{"compound": "Ba(OH)2·H2O", "space_group": "Pmc21", "method": "the Bethe-Salpeter equation (on r²SCAN's bands)", "E_b^BSE (lowest singlet exciton) [eV]": 0.869, "E(first bright exciton) − E(S_1) [meV]": 0.000, "E(first non-dark singlet) − E(S_1) [meV]": 0.000, "first bright exciton's total oscillator strength [per nm³]": 0.19, "oscillator strength of the first bright exciton along its strongest polarization direction [per nm³]": 0.6, "E(S_1) − E(T_1) [meV]": 158.3}
{"compound": "rhombohedral zirconium nitride iodide", "space_group": "R-3m", "system": "gap: HSE06", "method": "the Bethe-Salpeter equation (on r²SCAN's bands)", "E_b^BSE (lowest singlet exciton) [eV]": 0.281, "E(first bright exciton) − E(S_1) [meV]": 202, "first bright exciton's total oscillator strength [per nm³]": 0.79, "oscillator strength of the first bright exciton along its strongest polarization direction [per nm³]": 1.2}
{"compound": "trigonal barium metavanadate", "space_group": "P-31m", "system": "gap: HSE06", "method": "the Bethe-Salpeter equation (on r²SCAN's bands)", "E_b^BSE (lowest singlet exciton) [eV]": 0.561, "E(first bright exciton) − E(S_1) [meV]": 0.000, "first bright exciton's total oscillator strength [per nm³]": 0.50, "oscillator strength of the first bright exciton along its strongest polarization direction [per nm³]": 0.7, "E(S_1) − E(T_1) [meV]": 42.9}
{"compound": "orthorhombic BrF3Th", "space_group": "Pnma", "system": "gap: HSE06", "method": "the Bethe-Salpeter equation (on r²SCAN's bands)", "E_b^BSE (lowest singlet exciton) [eV]": 1.144, "E(first non-dark singlet) − E(S_1) [meV]": 205, "E(S_1) − E(T_1) [meV]": 38.2}